First-principles data

| compound | symmetry | system | method | strain energy per atom [meV per atom] | uniaxial stress (tension positive) [GPa] |
|---|---|---|---|---|---|
| Ga₃AlP₂Sb₂ | R3m, rhombohedral | uniaxial [11-20] strain of +2.4% | PET-OMAD-S (machine-learned potential) | 3.298 | 1.824 |